Calculated properties

| compound | space group | system | theory | remark | result |
|---|---|---|---|---|---|
| otherwise clean InAs(110) | - | reaction Cl* + H* → HCl(g) (recombinative desorption) at two top atoms that face each other across a trough (In-Cl and As-H), 1.57 nm² cell | transition-state theory on r2SCAN+rVV10 | this method missed its lab check on barriers; the products lie above the transition state | log10(k/s⁻¹) at 400 °C 9.2; log10(k/s⁻¹) at 550 °C 9.7; log10(k/s⁻¹) at 700 °C 10.1 |
| amorphous In-Ga-Zn oxide (In:Ga:Zn = 2:1:2) | - | O atom (bonded to 1 In, 1 Ga and 1 Zn at 1.86 to 2.17 Å), defect-free, quenched sample 5 | r2SCAN meta-GGA | such values missed their lab check; a learned potential made the glass | ¹⁷O quadrupolar coupling constant C_Q 4.42 MHz; asymmetry ηQ of the quadrupole coupling tensor 0.19 |
| O vacancy near the interface of HfO2/SiO2 on Si(110) | - | 0.3 Å into the amorphous SiO2 from interface 2, the first interface of SiO2 with HfO2, at a site bonded to 1 Hf + 1 Si | r2SCAN meta-GGA | one site in one model; includes a wider rearrangement of the stack; not converged with the cell's size; the same calculation in HSE06 missed its lab check | effective correlation energy U for defect charge q = +1 -1.61 eV |
| C | #227 | C-C pair (C_i–C_i), charge 0, C1 symmetry, further mode above the host's phonon bands: the 4th highest of 8 calculated, largest on a C with 4 C as neighbours | r2SCAN meta-GGA | the defect has a further local mode, which wasn't calculated | harmonic frequency 1447 cm-1 |
| OH-covered Si(111), one OH per surface Si, after OH→F exchange of 2.6 groups per nm² | - | 1.15 nm² cell | rev-vdW-DF2//r2SCAN+rVV10 | r2SCAN+rVV10 missed its lab check on level shifts | ΔE_vac vs. the unmodified surface (referenced to the potential deep in the slab) 0.58 eV |
| intermediate in the gas-phase formation of VH(O)Cl2 and Al(CH3)2Cl from VOCl3 and AlH(CH3)2 via ligand exchange | - | singlet, with both the old and the new bonds, off the path | ωB97X-D3(BJ) | - | separation of the aluminum and chlorine atoms between which the reaction forms a bond 2.24 Å; Al-Cl MBO (bond formed on reaction) 0.66 |
| extra O atom at an interstitial site near the amorphous HfO2/amorphous SiO2 interface | - | 3.4 Å into the amorphous HfO2 from interface 2, bonded to 2 O at charge +2, bonded to 4 Hf at charge -2 | TASK | one site in one model; includes a wider rearrangement of the stack; the defect moves or rebonds away from this site; the same calculation in HSE06 missed its lab check | (0/-2) charge transition level above the VBM of amorphous HfO2 1.30 eV |
| hydrogen-terminated germanium (111) with one Ge-H bond per top-layer atom | - | etch step (*Ge)SiH2(OH) → *GeH + SiH(OH)(g) (SiH(OH) leaving), 1.25 nm² cell | RPBE//r2SCAN+rVV10 | r2SCAN+rVV10 missed its lab check on desorption | ΔEr (final state: separated products) 1.87 eV |
| homogeneous gas-phase protolytic reaction between TaI5 and HBr producing TaBrI4 and HI | - | - | transition-state theory with Eckart tunneling on ωB97M-V//ωB97X-D3(BJ) | this method missed its lab check on rates | log10 of the high-pressure-limit rate constant (cm³ molecule⁻¹ s⁻¹) at 100 °C -16.1; log10 of the high-pressure-limit rate constant (cm³ molecule⁻¹ s⁻¹) at 200 °C -15.5; log10 of the high-pressure-limit rate constant (cm³ molecule⁻¹ s⁻¹) at 300 °C -15.1; log10 of the high-pressure-limit rate constant (cm³ molecule⁻¹ s⁻¹) at 400 °C -14.8 |
| amorphous In-Ga-Zn oxide (In:Ga:Zn = 2:1:1) | - | metal atom (of those within 4 Å) whose 1s level changes most at an O vacancy (charge +2) | r2SCAN ΔSCF | not checked against measurements; a learned potential made the glass; some sites include a lasting rearrangement of the glass | In 3d binding energy shift scatter (1σ, 17 sites where the selected atom is In) 0.37 eV |
| a regular Ga-O bond near the interface of amorphous SiO2 on β-Ga2O3(-201) | - | 0.0 Å into the β-Ga2O3 from interface 1, total charge 0, reaction: Ga-O + NH3 → Ga-NH2 + H-O | r2SCAN + transition-state theory with a kT/h prefactor | one path at one site in one model; not checked against measurements | log10 of the ZPE-corrected forward rate constant in s⁻¹ at 125 °C 4.1; log10 of the ZPE-corrected forward rate constant in s⁻¹ at 400 °C 7.9; log10(k_reverse [s⁻¹]) at 125 °C, incl. ZPE 8.8; log10(k_reverse [s⁻¹]) at 400 °C, incl. ZPE 10.7 |
| ruthenium (0001) bearing a complete H adlayer in the fcc positions | - | F atom (bonded to Ru of the surface; F-surface Ru 2.10 Å) of reacted ClF3 (split into ClF2 (on Ru) and F (on Ru)), coverage 0.99 per nm² | PBEsol ΔSCF on r2SCAN+rVV10 geometries | not checked against measurements; other products may be lower | ΔEB(F 1s) + Φ(adsorbate-free surface), relative to the average over 3 F bonded to Cl in gaseous ClF3 -5.43 eV |
| SiH3N(CH3)2 adsorbed at Co/Si-terminated CoSi(100) with 3.2 nm⁻² of pre-adsorbed Me-amd | - | 1.56 nm² cell, Me-amd: N,N'-dimethylacetamidinate | RPBE//rev-vdW-DF2 | the same calculation in rev-vdW-DF2 missed its lab check on clean surfaces; it may split as it lands; an adsorbed state may be short-lived; the layer has a lower arrangement that the search missed; the clean surface's cell may differ in width | E_ads − E_ads(clean surface), positive if weaker 2.10 eV |
| aqueous cleavage of the Si-O bond of Si(OH)3-OPO(OH)2 (a cluster model of phosphosilicate glass) by F⁻ with NH4⁺ | - | 3 further explicit waters, etchant at 1 mol/L, its parts already together, associative path | r2SCAN-D4/SMD//B3LYP-D4 | this method missed its lab check; the change with temperature is unreliable | common logarithm of the transition-state theory (TST) rate per bond per second with 1 molar pre-associated etchant at 80 °C 7.7 |
| Ti2AlC | #194 | vacancy-mediated Nb diffusion, on Al's site, paired with a vacancy of Al | r2SCAN meta-GGA | this method missed its lab check; an upper bound; diffusion in real samples may be far faster | activation energy for diffusion including the vacancy formation energy relative to bulk aluminum 3.70 eV |
| monoclinic Ga2O3 | - | Ga-Mg pair (Ga_i–Mg_Ga), in its lowest form at each charge | DD-r2SCAN | not checked against measurements | lowest diagonal component of the elastic dipole tensor in its principal axes, for charge state +2 and a Fermi level at the valence band edge (positive if it swells the crystal) 3.9 eV; intermediate principal double-force moment of the defect (elastic dipole, positive = expansive), charge +2, Fermi level at the top of the valence band 12.8 eV; maximum principal elastic dipole, charge +2, EF − E_VBM = 0 (positive for expansion) 23.2 eV |
| hydroxylated monoclinic HfO2(001), with 7.6 bridging OH per nm² | - | band of the O-H stretch of hydrogen-bonded OH bonded to two Hf (4 modes per cell), 1.1 nm² cell | DFT (PBEsol) | such values missed their lab check in r2SCAN+rVV10 | harmonic band position averaged over modes with intensities as weights 3146 cm-1 |
| product complex of the gas-phase ligand exchange Cu(iPr-amd) + SiH2Cl2 → CuH + SiHCl2N(C(CH3)(NCH(CH3)2))(CH(CH3)2) | - | singlet; iPr-amd: N,N'-diisopropylacetamidinate | PBE0-D3(BJ)//ωB97X-D3(BJ) | not checked against measurements | relative enthalpy ΔH at 298 K (isolated reactants taken as zero) -131.1 kJ/mol |
| gaseous AsO(OH) | - | name: hydroxooxoarsenic | G0W0@ωB97X-D3(BJ)//ωB97X-D3(BJ) | - | vertical ionization energy from occupied level 1 (counted from the HOMO, degenerate levels as one) 10.9 eV; vertical ionization energy from occupied level 2 (counted from the HOMO, degenerate levels as one) 11.8 eV; vertical ionization energy from occupied level 3 (counted from the HOMO, degenerate levels as one) 12.4 eV; vertical ionization energy from occupied level 4 (counted from the HOMO, degenerate levels as one) 13.8 eV; vertical ionization energy from occupied level 5 (counted from the HOMO, degenerate levels as one) 14.3 eV; vertical ionization energy from occupied level 6 (counted from the HOMO, degenerate levels as one) 16.4 eV |
| ZnO (P63mc) with Re on 2.78% of the Zn sites (1.2×10²¹ cm⁻³) | - | periodic array of neutral dopants, at the undoped r2SCAN lattice, site symmetry 1, no spin-orbit coupling | r2SCAN meta-GGA | not checked against measurements; another form is close in energy, and other methods may prefer it | computed mean E − E_VBM of the second-lowest majority-spin Re d level in the gap 1.15 eV; computed bottom of the second-lowest majority-spin Re d level in the gap (above the valence band edge) 0.81 eV; computed top of the second-lowest majority-spin Re d level in the gap (above the valence band edge) 1.28 eV; filling of the second majority-spin Re d level in the gap, counted from the bottom 100 %; share on Re of the second-lowest majority-spin Re d level in the gap 55 % |
| NbN | Fm-3m | in uniaxial strain normal to (111), lateral lattice held | r2SCAN meta-GGA | in r2SCAN the structure is unstable, or nearly so, even before it's strained | strain energy at 1.2% tensile strain 1.9 meV/atom; strain energy at 3% tensile strain 11.8 meV/atom; strain energy at 6% tensile strain 45.6 meV/atom; strain energy at 9% tensile strain 98.6 meV/atom; strain energy at 12% tensile strain 167.4 meV/atom; strain energy at 15% tensile strain 248.8 meV/atom |
| W diffusion along the Σ5 (210)[001] symmetric tilt grain boundary in fcc Ir | - | - | RPBE | the same calculation in r2SCAN missed its lab check | Arrhenius activation energy for diffusion along [001], including any point-defect formation term 2.79 eV; Arrhenius activation energy for diffusion along [1-20], including any point-defect formation term 3.00 eV; activation energy in the easiest direction minus the bulk value -1.79 eV; activation energy in the easiest direction minus the bulk value, plus the segregation energy -1.89 eV |
| reaction CuCl* + Si(CH3)3* → Cu* + SiCl(CH3)3* on Cu(111) | - | - | optB88-vdW//rev-vdW-DF2 | the same calculation in rev-vdW-DF2 missed its lab check; the path's real top is probably higher; only an estimate, as no saddle converged | activation barrier with respect to the separately adsorbed reactants 1.66 eV |
| amorphous In-Ga-Zn-O (In:Ga:Zn = 1:1:2) | - | O atom (bonded to 1 In, 1 Ga and 1 Zn; 3.35 Å from the defect) at interstitial H (charge -1; as a hydroxyl; nearest metals Zn at 2.4 Å, Zn at 2.5 Å, Zn at 2.6 Å, Zn at 2.7 Å and In at 2.8 Å) | LAK on r2SCAN geometries | such values missed their lab check; a learned potential made the glass; it may ionize in a larger cell; metals trap two of the electrons, and in HSE06 such forms are almost never as stable as charge +1 | ¹⁷O quadrupolar coupling constant C_Q 3.97 MHz |